First-principles data

Si–Ti pair (neutral atoms, isolated), lowest electronic state found, head-on collision, by centre-of-mass energy | scalar-relativistic Hartree-Fock (remark: not checked against measurements) | distance of closest approach (at 3 eV): 1.836 Å | distance of closest approach (at 10 eV): 1.503 Å | distance of closest approach (at 30 eV): 1.215 Å | distance of closest approach (at 100 eV): 0.935 Å | distance of closest approach (at 300 eV): 0.676 Å | distance of closest approach (at 1000 eV): 0.4381 Å
an isolated pair of neutral H and Cs atoms, lowest electronic state found, head-on collision, by centre-of-mass energy | scalar-relativistic ωB97M-V (remark: not checked against measurements) | distance of closest approach (at 1 eV): 1.583 Å | distance of closest approach (at 3 eV): 1.421 Å | distance of closest approach (at 10 eV): 1.141 Å | distance of closest approach (at 30 eV): 0.855 Å | distance of closest approach (at 100 eV): 0.580 Å | distance of closest approach (at 300 eV): 0.3729 Å
an isolated pair of neutral Ba and Re atoms, lowest electronic state found, head-on collision, by centre-of-mass energy | scalar-relativistic r2SCAN (remark: not checked against measurements; lacks spin-orbit coupling, which matters here) | distance of closest approach (at 1 eV): 2.015 Å | distance of closest approach (at 3 eV): 1.912 Å | distance of closest approach (at 10 eV): 1.730 Å | distance of closest approach (at 30 eV): 1.522 Å | distance of closest approach (at 100 eV): 1.260 Å
Sc–Pd pair (neutral atoms, isolated), lowest electronic state found, head-on collision, by centre-of-mass energy | scalar-relativistic r2SCAN (remark: not checked against measurements) | distance of closest approach (at 1 eV): 1.647 Å | distance of closest approach (at 3 eV): 1.581 Å | distance of closest approach (at 10 eV): 1.444 Å | distance of closest approach (at 30 eV): 1.261 Å | distance of closest approach (at 100 eV): 1.022 Å | distance of closest approach (at 300 eV): 0.806 Å
Na–Xe pair (neutral atoms, isolated), lowest electronic state found, head-on collision, by centre-of-mass energy | scalar-relativistic ωB97M-V (remark: not checked against measurements) | distance of closest approach (at 1000 eV): 0.524 Å
He–Ar pair (neutral atoms, isolated), lowest electronic state found, head-on collision, by centre-of-mass energy | scalar-relativistic PBE0 (remark: the same calculation in r2SCAN missed its lab check on noble gases' repulsion below 80 eV) | distance of closest approach (at 1000 eV): 0.1906 Å | distance of closest approach (at 3000 eV): 0.0963 Å
Co–Cs pair (neutral atoms, isolated), lowest electronic state found, head-on collision, by centre-of-mass energy | scalar-relativistic LDA (remark: not checked against measurements) | distance of closest approach (at 1000 eV): 0.627 Å | distance of closest approach (at 3000 eV): 0.451 Å
Cu–Br pair (neutral atoms, isolated), lowest electronic state found, head-on collision, by centre-of-mass energy | scalar-relativistic Hartree-Fock (remark: not checked against measurements) | distance of closest approach (at 1000 eV): 0.581 Å | distance of closest approach (at 3000 eV): 0.4042 Å